Simulation summary

AgxCu1−xAlO2 (x = 0.233) (space group R-3m, no. 166), disordered solid solution by r2SCAN meta-GGA → formation energy -2.3 eV per atom
C5H10Ag2N4S2 (space group P2/c) by r2SCAN+rVV10 → formation energy -0.1 eV per atom
NaCrP2Se6 (space group C2) by r2SCAN+rVV10 → formation energy -0.6 eV per atom
Ruddlesden–Popper Sr3Ti2O7 (space group I4/mmm) by r2SCAN meta-GGA → formation energy -3.4 eV per atom
(GdxY1−x)2Ti2O7 (x = 0.875) (space group Fd-3m, no. 227), disordered solid solution by r2SCAN meta-GGA → formation energy -3.6 eV per atom
GexZr1−xO2 (x = 0.929) (space group P42/mnm, no. 136), disordered solid solution by r2SCAN meta-GGA → formation energy -1.9 eV per atom
Ca4O6Pd (space group R-3c, no. 167) by r2SCAN meta-GGA → formation energy -2.5 eV per atom
Ni0.667Ca0.333Nb2O6 (space group Pbcn), random alloy by r2SCAN+U → formation energy -2.8 eV per atom
BaSrRu2Si2 (space group P4mm) by r2SCAN+rVV10 → formation energy -0.6 eV per atom
AgInxGa1−xTe2 (x = 0.5) (space group I-42d, no. 122), disordered solid solution by r2SCAN+rVV10 → formation energy -0.3 eV per atom
Ba0.714Sr1.286In2O5 (space group Ima2), random alloy by r2SCAN meta-GGA → formation energy -2.3 eV per atom
cubic samarium dihydride by r2SCAN meta-GGA → formation energy -0.8 eV per atom [experiment: formation enthalpy = -48.2 kcal/mol (from dissociation pressures)]